Computed values

TlAgRhF6 (P312) was studied in r2SCAN, where its electron mass (in the ab plane) equals 5.7 m_e and its electron mass (along c) equals 8.9 m_e. Within r2SCAN+rVV10, GaAsSeS3 (P1) is found to have a rms displacement along one axis at 298 K (Ga) of 0.108 Å, a rms displacement along one axis at 298 K (As) of 0.099 Å, a rms displacement along one axis at 298 K (Se) of 0.120 Å and a rms displacement along one axis at 298 K (S) of 0.120 Å. Ti_{Al} in RbAlSiO4 (Pna21) (under the most favorable growth conditions for the defect) was studied in r2SCAN with HSE06 band edges, where its formation energy with Fermi level in mid gap equals -0.66 eV. XeF2(110) [I4/mmm] on top of Bi4Ge3O12(110) [I-43d] was studied in r2SCAN+rVV10 with HSE06 band edges (remark: this method missed its lab check), where its conduction offset (film less substrate) equals -1.41 eV. Within r2SCAN+rVV10, a Bi(0001)/ZrO2-terminated BaZrO3(001) (cubic perovskite structure) stack is found to have a spacing of 3.14 Å. CoPd12Zn3 (P4/mmm) was studied in r2SCAN + spin-orbit coupling, where its magnetic anisotropy constant equals 0.32 MJ/m³ and its magnetic anisotropy energy equals 0.46 meV per magnetic atom. CoP2O6 (C2/c) (T = 300 K) was studied in r2SCAN+U, where its lattice thermal conductivity within one 100 nm grain (a) equals 1.6 W/(m K), its lattice thermal conductivity within one 100 nm grain (b) equals 2.0 W/(m K) and its lattice thermal conductivity within one 100 nm grain (c) equals 1.8 W/(m K). Within HSE06 + spin-orbit coupling, electrons in Ba3Ir(CN)3 (P63/m) is found to have a Seebeck coefficient at 600 K (doping 1e+21 per cm³) of -45 μV/K. Within r2SCAN with HSE06 band edges, In_{i} in Mg2InPN4 (Pmn21) (remark: further charges may be stable) is found to have a transition level above valence band (+3/+1) of 2.40 eV and a transition level below conduction band (+3/+1) of 0.82 eV. Within r2SCAN, ScCo4Zn (F-43m) is found to have an elastic constant (C44) of 39.0 GPa. Within r2SCAN, CaAuF4 (I4/mcm) is found to have a field gradient Vzz (Au) of -6.27 ×10²¹ V/m² and a field gradient's asymmetry (Au) of 0.76. Within r2SCAN shifted to the HSE06 gap, Li2CeScSe4 (P2/m) is found to have a refractive index at 589 nm (perpendicular to the bc plane) of 2.36, a refractive index at 589 nm (along c) of 2.53 and a refractive index at 589 nm (along b) of 2.53. Electron carriers in orthorhombic Sr2Si (Pnma) was studied in r2SCAN + spin-orbit coupling (remark: The undoped crystal's own electrons and holes change the coefficient by 10 μV/K or more up to 10¹⁹ per cm³ at 900 K, and the second set's often at heavier doping and lower temperature too. Those values hang on the gap, and on giving electrons and holes the same relaxation time. r2SCAN usually makes a gap too narrow), where its highest power factor over relaxation time (with a coefficient of at least 100 microvolt per K, 600 K) equals 9.5 ×10¹⁰ W/(m K² s). Within r2SCAN with HSE06 band edges, F_{O} in monoclinic fergusonite LuNbO4 (at (0.17, 0.29, 0.66), Wyckoff 8f, defect E_form minimized over allowed chemical potentials) (remark: further charges may be stable) is found to have a formation energy with Fermi level in mid gap of -0.61 eV. Within r2SCAN, GaNb3(PO4)6 (R3) (T = 300 K) is found to have a frequency below which heat is carried in 100 nm grains (50%) of 89 cm-1 and a frequency below which heat is carried in 100 nm grains (90%) of 248 cm-1. HfTiMn (Imma) was studied in r2SCAN, where its mean spins by Hirshfeld partitioning (Mn) equals 2.93 μB.